Ni₂Si (#62), silicon-on-nickel-site plus nickel monovacancy pair; RPBE (remark: the same calculation in r2SCAN missed its lab check on diffusion in compounds); migration barrier (along a): 1.25 eV; activation energy of diffusion, formation plus migration (along a, stoichiometric crystal at 300 °C): 4.05 eV; migration barrier counted from the lowest metastable state on its path (along a): 1.12 eV; migration barrier (along b): 1.11 eV; activation energy of diffusion, formation plus migration (along b, stoichiometric crystal at 300 °C): 3.91 eV; migration barrier counted from the lowest metastable state on its path (along b): 0.79 eV
diffusion of the Co self-interstitial along the Σ5 (310)[001] symmetric tilt grain boundary in fluorite CoSi2; DFT-r2SCAN (remark: not checked against measurements); migration barrier (along [001]): 2.14 eV; migration barrier (along [1-30]): 2.14 eV; migration barrier in the easiest direction minus the bulk's: -0.56 eV; migration barrier in the easiest direction minus the bulk's, plus the segregation energy: -0.75 eV
TiN (#225), vacancy-mediated silicon diffusion, on N's site, paired with a vacancy of N; DFT-r2SCAN (remark: not checked against measurements; activation energies built on it missed their lab check); migration barrier (in all three dimensions): 2.91 eV; top of the highest hop in which the guest moves (above the lowest guest-vacancy pair): 2.73 eV
Al₃Ni (#62), nickel self-interstitial (Niᵢ); DFT-r2SCAN (remark: this method missed its lab check on diffusion in compounds); migration barrier (along a): 1.39 eV; activation energy of diffusion, formation plus migration (along a, stoichiometric crystal at 300 °C): 2.56 eV; migration barrier (along b): 0.82 eV; activation energy of diffusion, formation plus migration (along b, stoichiometric crystal at 300 °C): 1.99 eV; migration barrier (along c): 1.39 eV; activation energy of diffusion, formation plus migration (along c, stoichiometric crystal at 300 °C): 2.56 eV
TiSi₂ (#70), tin interstitial migration, axes a < b < c; optB86b-vdW on r²SCAN geometries (remark: not checked against measurements); migration barrier (along [10-1]): 1.61 eV; migration barrier (in all three dimensions): 1.81 eV; solution energy at the highest saddle (against bulk Sn): 5.15 eV; energy of the true interstitial above the lowest form, where it takes a host atom's site: 2.99 eV; migration barrier as a true interstitial, never resting on a host atom's site: 2.14 eV
4H-SiC, V_{Si}-mediated Te_{Si} diffusion, path: the lowest for long-range travel within one plane, charge -2; DFT-PBEsol (remark: not checked against measurements); migration barrier: 4.76 eV; migration volume (positive if pressure raises the barrier): 6.7 Å³; slope of the migration barrier with tensile biaxial strain in the (001) plane: -236 meV/%; slope of the migration barrier with tensile strain under uniaxial stress along [100] (minimum over orientations): -144 meV/%; slope of the migration barrier with tensile strain under uniaxial stress along [100] (maximum over orientations): -29 meV/%
Al adatom on Al/Pt-terminated fluorite PtAl2(110), ideal cut; DFT-r2SCAN (remark: this method missed its lab check on pure metals' adatoms; this ideal face wouldn't be stable in equilibrium); migration barrier (along [-110]): 0.85 eV; migration barrier (across [-110]): 1.64 eV
ScSi (#63), silicon self-interstitial (Siᵢ); RPBE (remark: the same calculation in r2SCAN missed its lab check on diffusion in compounds; a lower path may exist); migration barrier (along b): 1.71 eV; activation energy of diffusion, formation plus migration (along b, stoichiometric crystal at 300 °C): 4.75 eV
the Si vacancy on Si-terminated W5Si3-type W5Si3(110), top atoms shifted to the lowest form found in the cut's own cell; DFT-PBEsol (remark: the same calculation in r2SCAN missed its lab check on pure metals' adatoms); migration barrier (along [001]): 2.98 eV; activation energy of diffusion, formation plus migration (along [001], stoichiometric crystal at 300 °C): 4.70 eV; migration barrier (across [001]): 3.44 eV; activation energy of diffusion, formation plus migration (across [001], stoichiometric crystal at 300 °C): 5.15 eV
CaSi (#63), silicon-on-calcium-site plus calcium monovacancy pair; DFT-r2SCAN (remark: this method missed its lab check on diffusion in compounds; a lower path may exist; uses lower magnetic states in which it wasn't relaxed); migration barrier (along a): 0.90 eV; activation energy of diffusion, formation plus migration (along a, stoichiometric crystal at 300 °C): 4.48 eV; migration barrier (along b): 0.90 eV; activation energy of diffusion, formation plus migration (along b, stoichiometric crystal at 300 °C): 4.48 eV; migration barrier (along c): 0.76 eV; activation energy of diffusion, formation plus migration (along c, stoichiometric crystal at 300 °C): 4.34 eV
diffusion of the Si self-interstitial along the coincidence interface of Si-terminated CoSi2(111) with N-terminated wurtzite AlN(000-1), matched at 9:13 surface cells, rotated by 13.9°, AlN strained by 0.7% and 0.7%; DFT-PBEsol (remark: the same calculation in r2SCAN missed its lab check; an idealized interface); migration barrier (along [-101]): 1.55 eV; migration barrier (along [1-21]): 1.55 eV
diffusion of the Al self-interstitial along the Σ5 (210)[001] symmetric tilt grain boundary in L12 Al3Sc; RPBE (remark: not checked against measurements); migration barrier (along [001]): 0.24 eV; migration barrier (along [1-20]): 1.42 eV; migration barrier in the easiest direction minus the bulk's: 0.18 eV; migration barrier in the easiest direction minus the bulk's, plus the segregation energy: -2.27 eV
single Zr adatom on the Si/Zr-terminated surface of the CrB-type ZrSi(111) slab, ideal cut, lowest-energy termination; RPBE (remark: the same calculation in r2SCAN missed its lab check on pure metals' adatoms; uses lower magnetic states in which it wasn't relaxed; the path runs obliquely to this direction); migration barrier (along [1-10]): 0.86 eV; activation energy of diffusion, formation plus migration (along [1-10], stoichiometric crystal at 300 °C): 3.41 eV; migration barrier (across [1-10]): 0.86 eV; activation energy of diffusion, formation plus migration (across [1-10], stoichiometric crystal at 300 °C): 3.41 eV
Hf₂Si (#140), V_Hf-V_Si divacancy; DFT-PBEsol (remark: the same calculation in r2SCAN missed its lab check on diffusion in compounds; a lower path may exist); migration barrier (in the basal plane): 1.49 eV; activation energy of diffusion, formation plus migration (in the basal plane, stoichiometric crystal at 300 °C): 7.54 eV
NiSi (#62), vacancy-mediated iron diffusion, on Ni's site, paired with a vacancy of Ni, axes b < a < c; optB86b-vdW on r²SCAN geometries (remark: not checked against measurements; an upper bound; activation energies built on it missed their lab check); migration barrier (along [010]): 2.65 eV; upper bound on the migration barrier (in all three dimensions): 3.14 eV; top of the highest hop in which the guest moves (above the lowest guest-vacancy pair): 2.65 eV
baddeleyite-type HfO₂, helium interstitial migration, path: the lowest for long-range travel within one plane, charge 0; DFT-r2SCAN (remark: not checked against measurements); migration barrier: 1.74 eV; migration volume (positive if pressure raises the barrier): 4.8 Å³; slope of the migration barrier with tensile biaxial strain in the (001) plane: -96 meV/%; slope of the migration barrier with tensile strain under uniaxial stress along [100]: -51 meV/%
Al adatom on Zr₄Al₃(101̄0) (P6/mmm, Zr termination), ideal cut, lowest-energy termination; DFT-PBEsol (remark: the same calculation in r2SCAN missed its lab check on pure metals' adatoms); migration barrier (along [001]): 0.94 eV; activation energy of diffusion, formation plus migration (along [001], stoichiometric crystal at 300 °C): 1.64 eV; migration barrier (across [001]): 1.17 eV; activation energy of diffusion, formation plus migration (across [001], stoichiometric crystal at 300 °C): 1.87 eV
HfN (Fm-3m), Al migration by the interstitial mechanism; HSE06 on r²SCAN geometries (remark: not checked against measurements; a hybrid on so coarse a k-mesh is unreliable in a metal); migration barrier (in all three dimensions): 2.67 eV
RuAl (Pm-3m), Fe migration by the vacancy mechanism, on Al's site, paired with a vacancy of Al; RPBE on r²SCAN geometries (remark: not checked against measurements; activation energies built on it missed their lab check); migration barrier (in all three dimensions): 3.56 eV; top of the highest hop in which the guest moves (above the lowest guest-vacancy pair): 3.56 eV
ZrN (#225), vacancy-mediated tungsten diffusion, on Zr's site, paired with a vacancy of Zr; optB86b-vdW on r²SCAN geometries (remark: not checked against measurements; activation energies built on it missed their lab check); migration barrier (in all three dimensions): 4.01 eV; top of the highest hop in which the guest moves (above the lowest guest-vacancy pair): 4.01 eV
Cu, V_{Cu}-mediated Mn_{Cu} diffusion, path: the lowest for long-range travel; RPBE; migration barrier: 0.63 eV
diffusion of the Si self-interstitial in bulk fluorite NiSi2; DFT-r2SCAN (remark: not checked against measurements; the defect's lowest form includes an antisite, and might come apart); migration barrier: 1.14 eV
surface V_Ta on Ta₂Si(101) (CuAl₂ prototype, Si/Ta termination), ideal cut, lowest-energy termination; DFT-r2SCAN (remark: this method missed its lab check on pure metals' adatoms; uses lower magnetic states in which it wasn't relaxed; this ideal face wouldn't be stable in equilibrium); migration barrier (along [-1-11]): 2.59 eV
Ta (#229), vacancy-mediated silicon diffusion, on Ta's site, paired with a vacancy of Ta; optB86b-vdW on r²SCAN geometries (remark: not checked against measurements); migration barrier (in all three dimensions): 0.89 eV; top of the highest hop in which the guest moves (above the lowest guest-vacancy pair): 0.66 eV; solute-vacancy binding energy (positive if they attract): 0.55 eV